single-layer WSe2, one impact of a neutral 5 eV H atom, incident along the normal, aimed at a point 0.1 Å from the highest W atom, on a line that passes 1.84 Å from Se at the top and 1.87 Å from Se at the top, slab at 0 K, at the moment of the greatest force on the projectile; HSE06 on r²SCAN geometries (remark: not checked against measurements; one trajectory, not a mean); potential energy (relative to the slab at rest and the projectile far away) 5.00 eV
free monolayer of h-BN, one impact of a neutral 25 eV Ar atom, incident along the normal, aimed at a point 0.1 Å from the highest B atom, on a line that passes 0.10 Å from B at the top and 1.38 Å from N at the top, slab at 0 K, at the moment of the greatest force on the projectile; r²SCAN+rVV10 on r²SCAN geometries (remark: not checked against measurements; one trajectory, not a mean); potential energy (relative to the slab at rest and the projectile far away) 13.24 eV
pristine (100) facet of MgO, one impact of a neutral 50 eV Ar atom, incident along the normal, on a line that passes 0.62 Å from O at the top and 1.48 Å from Mg at the top, slab at 0 K, at the moment of the greatest force on the projectile; r²SCAN+rVV10 on r²SCAN geometries (remark: not checked against measurements; one trajectory, not a mean); potential energy (relative to the slab at rest and the projectile far away) 16.38 eV
GaN(0001) with 0.75 ML Cl (three per four top-layer Ga atoms), one impact of a neutral 25 eV Ar atom, incident along the surface normal, on a trajectory passing 1.42 Å from the Cl atom 1.8 Å above the top and 0.16 Å from the Ga atom 0.1 Å below the top, substrate at 0 K, at the moment of maximum force on the projectile; r²SCAN+rVV10 on r²SCAN geometries (remark: not checked against measurements; one trajectory, not a mean); potential energy (relative to the slab at rest and the projectile far away) 10.90 eV
rearranged amorphous SiO2 with F, one impact of a neutral 50 eV Ar atom, 30° from the surface normal, b = 1.24 Å from O (2.6 Å below top) and b = 1.90 Å from Si (4.0 Å below top), T_slab = 0 K, at the peak-force instant of the projectile; HSE06 on r²SCAN geometries (remark: not checked against measurements; one trajectory, not a mean; a learned potential made the glass); potential energy (relative to the slab at rest and the projectile far away) 7.82 eV
Br-terminated Si(100)-(2×1) (one Br per dimer atom), one impact of a neutral 25 eV Kr atom, vertical incidence, aimed 0.1 Å from the highest Si, line passing 0.77 Å from an Br at z = +2.1 Å and 0.10 Å from an Si at z = 0 (z up from the top), slab 0 K, at the projectile's peak force; RPBE on r²SCAN geometries (remark: not checked against measurements; one trajectory, not a mean); potential energy (relative to the slab at rest and the projectile far away) 11.80 eV
bare Ru(0001), one impact of a neutral 75 eV Ar atom, incident along the normal, aimed at a point 0.1 Å from the highest Ru atom, on a line that passes 0.10 Å from Ru at the top and 1.48 Å from Ru 2.0 Å below the top, slab at 0 K, at the moment of the greatest force on the projectile; RPBE on r²SCAN geometries (remark: not checked against measurements; one trajectory, not a mean); potential energy (relative to the slab at rest and the projectile far away) 56.18 eV
β-Si3N4(0001) with 6.0 NH2 and 6.0 NH per nm² and a NH2-for-F exchange density of 4.0 nm⁻², one impact of a neutral 25 eV Ar atom, normal incidence, impact line 1.43 Å from a F atom 0.2 Å below the top and 1.64 Å from a H atom 0.8 Å below the top, slab at 0 K, at peak force on the projectile; r2SCAN (remark: not checked against measurements; one trajectory, not a mean); potential energy (relative to the slab at rest and the projectile far away) 11.42 eV
free-standing SLG, one impact of a neutral 50 eV Ar atom, incident along the normal, aimed at a point 0.1 Å from the middle of the widest gap between the top atoms, trajectory axis 1.32 Å from a surface-top C and 1.36 Å from another surface-top C, slab temperature 0 K, at maximum force on the projectile; r²SCAN+rVV10 on r²SCAN geometries (remark: not checked against measurements; one trajectory, not a mean); potential energy (relative to the slab at rest and the projectile far away) 21.10 eV
bare amorphous InGaZnO4, one impact of a neutral 35 eV Ar atom, incident along the normal, aimed at a point 0.1 Å from the middle of the widest gap between the top atoms, on a line that passes 1.13 Å from O 1.8 Å below the top and 1.83 Å from Zn 2.4 Å below the top, slab at 0 K, at the moment of the greatest force on the projectile; RPBE on r²SCAN geometries (remark: not checked against measurements; one trajectory, not a mean; a learned potential made the glass); potential energy (relative to the slab at rest and the projectile far away) 19.92 eV